First-principles data

Formula	Space group	Method	Result
YNiAl2	Cmmm, orthorhombic	DFT-r2SCAN	ħω_p (intraband, unscreened) 5.14 eV; minimum Drude plasma frequency over polarization directions 2.83 eV; ħω of the lowest plasmon 14.32 eV; negative of the ratio of the real to the imaginary part of the permittivity at 633 nm 0.36; solar absorptance at zero transmittance 40 %; daylight transmission at 10 nm thickness 39 %
Fr2RbScF6	Fm-3m, cubic	DFT-r2SCAN	energy above the hull (EAH) 0.0 meV atom⁻¹; density ρ 5.45 g cm⁻³; formation energy with SOC -3.541 eV atom⁻¹
RbK2GeF8	P2/m, monoclinic	DFT-r2SCAN	number of electrons in occupied 4p states per Rb atom 6.0; occupied Rb 4p band centre relative to the VBM -6.73 eV; number of electrons in occupied 3p states per K atom 6.0; occupied K 3p band centre relative to the VBM -9.14 eV; number of electrons in occupied 4s states per Ge atom 0.5; occupied Ge 4s band centre relative to the VBM -6.32 eV
TaMnCo4	F-43m, cubic	DFT-r2SCAN	number of electrons in occupied 5d states per Ta atom 4.2; occupied Ta 5d band center relative to the Fermi level -2.99 eV; number of electrons in occupied 3d states per Mn atom 5.6; occupied Mn 3d band center relative to the Fermi level -2.74 eV; number of electrons in occupied 3d states per Co atom 7.8; occupied Co 3d band center relative to the Fermi level -2.83 eV
antiperovskite Sm3InN	-	DFT-r2SCAN	volume-normalized absorption cross section of a small nanosphere in water (400–700 nm) 16 μm²/μm³; volume-normalized absorption cross section of a small nanosphere in water (700–1350 nm) 2.6 μm²/μm³
Pd4AuAl	C2/m	DFT-r2SCAN	number of electrons in occupied 4d states per Pd atom 9.4; occupied Pd 4d band center relative to the Fermi level -2.63 eV; number of electrons in occupied 5d states per Au atom 9.7; occupied Au 5d band center relative to the Fermi level -4.44 eV; number of electrons in occupied 3p states per Al atom 2.0; occupied Al 3p band center relative to the Fermi level -4.02 eV
Pu2Ir3Si	R-3m, rhombohedral	DFT-r2SCAN	DOS at E_F with SOC 0.87 per eV per atom
HgMn(SeCN)4	I-4, tetragonal	DFT-r2SCAN	Pugh's ratio B/G 2.43; v_l 1.95 km s⁻¹; transverse acoustic velocity 1.01 km s⁻¹; average elastic wave velocity v_m 1.13 km s⁻¹; Debye temp. 119 K; minimum phonon thermal conductivity 0.28 W/m·K